Q: What does rev-vdW-DF2 give for Al(CH3)ClI* → Al(CH3)I* + Cl* on Al/Cu-terminated η2-CuAl(001) (axes b < c < a)?
A: The Al–Cl distance in the transition state, breaking bond is 2.94 Å, the magnitude of the imaginary frequency at the transition state in the rigid-slab approximation is 64 cm^-1, the net Bader charge on the adsorbate in the activated complex is -0.54 e and the ZPVE correction to the forward barrier height is -0.02 eV.